Calculations on an interstitial Pt atom in In4AsP3 (P-43m) (ordered phase of the alloy) with r2SCAN+rVV10 yield a platinum Bader net charge at a total defect charge of +1 of -0.48 e and a platinum Bader net charge at a total defect charge of 0 of -0.55 e.

With r2SCAN+rVV10, we obtain for Pt on Mo's site in 3R-MoS2 (R3m) a platinum Bader net charge at a total defect charge of +1 of 0.24 e, a platinum Bader net charge at a total defect charge of -1 of 0.24 e and a platinum Bader net charge at a total defect charge of -2 of 0.24 e.

Calculations on Pt replacing Zn in zinc-blende ZnS (F-43m) with r2SCAN yield a platinum Bader net charge at a total defect charge of 0 of 0.29 e, a platinum Bader net charge at a total defect charge of -1 of 0.06 e and a platinum Bader net charge at a total defect charge of -2 of -0.25 e.